Crystal & Case & Functional & Remark & Result \\
\hline
aqueous Hf(OH)3-OHf(OH)3 + H2PO4⁻ reaction (Hf–O cleavage, HfO2 cluster model) & explicit solvation by 3 further H2O, 1 mol dm⁻³ etchant, mechanism in which the metal first coordinates the new ligand & ωB97M-V/SMD//B3LYP-D4 & this method missed its lab check; the metal has fewer neighbors than in many solids, so may react far more easily than its film; the metal may hold too few waters; ωB97M-V's barriers on metals are below measured ones; forms with a further bridge, which can be much lower, were left out & free energy of activation ΔG_act (25 °C, max. rise from reactants or any prior minimum) 43.7 kJ/mol; log10 of the reaction rate per bond in 1/s from the Eyring equation at 25 °C with 1 M etchant 5.1 \\
aqueous Si–N bond cleavage in Si(NH2)3-N(SiH3)2 (Si3N4 cluster model) by H2O with the assistance of H3PO4 & explicit solvation by 3 further H2O, 1 mol dm⁻³ etchant, by an associative mechanism & ωB97M-V/C-PCM//B3LYP-D4 & this method missed its lab check; probably overstates the barrier, as another protonated group would leave first; another of the molecules may react from a side branch more easily; ωB97M-V's Si-N barriers are far below those from measured etch rates & free energy of activation ΔG_act (25 °C, max. rise from reactants or any prior minimum) 80.0 kJ/mol; log10 of the reaction rate per bond in 1/s from the Eyring equation at 25 °C with 1 M etchant -1.2 \\
Si-H bond cleavage in SiH2(CH3)-H, a cluster model of H-rich SiC or SiCO, by aqueous HF2⁻ & extra explicit waters: 3, etchant: 1 M, mechanism: direct (no adduct), path: alternative to the lowest found & DLPNO-CCSD(T)/CBS//B3LYP-D4 plus ωB97M-V/SMD solvation & this method missed its lab check & free energy of activation ΔG_act (25 °C, max. rise from reactants or any prior minimum) 90.8 kJ/mol \\
germanium–germanium bond cleavage of GeH(GeH3)2–GeH3 by HF with H3O⁺ in water, modelling germanium & 3 additional explicit waters, 1 M preassociated etchant, dissociative mechanism & r²SCAN-D4/SMD//B3LYP-D4 & this method missed its lab check; ωB97M-V's barriers for Ge and SiGe are far above those from measured etch rates & free energy of activation ΔG_act (25 °C, max. rise from reactants or any prior minimum) 165.1 kJ/mol; log10(k_Eyring/s⁻¹) per bond at 25 °C with 1 mol/L pre-associated etchant -16.1 \\
the aqueous cleavage of the Si-Ge bond of Si(GeH3)(SiH3)(OH)-GeH3 (a cluster model of SiGe) by HF2⁻ & 3 further explicit waters, etchant at 1 mol/L, associative path & LC-ωPBE-D3(BJ)/SMD//B3LYP-D4 & this method missed its lab check; ωB97M-V's barriers for Ge and SiGe are far above those from measured etch rates & free energy of activation ΔG_act (25 °C, max. rise from reactants or any prior minimum) 81.8 kJ/mol; log10 of the reaction rate per bond in 1/s from the Eyring equation at 25 °C with 1 M etchant -1.5 \\
Si(GeH3)3–OH + H2O (aqueous Si–O cleavage assisted by H3PO4, SiGe cluster model) & explicit solvation by 3 further H2O, 1 mol dm⁻³ etchant, by an associative mechanism & ωB97M-V/SMD//B3LYP-D4 & this method missed its lab check & free energy of activation ΔG_act (25 °C, max. rise from reactants or any prior minimum) 76.6 kJ/mol; log10 of the reaction rate per bond in 1/s from the Eyring equation at 25 °C with 1 M etchant -0.6; log k2 (Eyring, per bond, k2 in M⁻¹ s⁻¹, 25 °C, infinite dilution) -0.6 \\
Si-O hydrolysis in Si(NH2)3-OSiH3 (SiON cluster model, aqueous, NH3-assisted) & explicit solvation by 3 further H2O, 1 mol dm⁻³ etchant, by an associative mechanism & ωB97M-V/C-PCM//B3LYP-D4 & this method missed its lab check; probably overstates the barrier, as another protonated group would leave first & Gibbs free energy of activation ΔG‡ at 25 °C for the greatest climb from the reactants or any previously reached minimum (whether or not on the path) 76.8 kJ/mol; log10 of the reaction rate per bond in 1/s from the Eyring equation at 25 °C with 1 M etchant -0.7 \\
aqueous-phase rupture of the Si–O linkage in Si(OH)F2-OSi(OH)3, a cluster mimicking SiO2, by a pair of HF molecules & extra explicit H2O: 3, etchant: 1 mol/L, preassociated, mechanism: associative & r²SCAN-D4/SMD//B3LYP-D4 & this method missed its lab check & free energy of activation ΔG_act (25 °C, max. rise from reactants or any prior minimum) 26.0 kJ/mol; log10(k_Eyring/s⁻¹) per bond at 25 °C with 1 mol/L pre-associated etchant 8.2 \\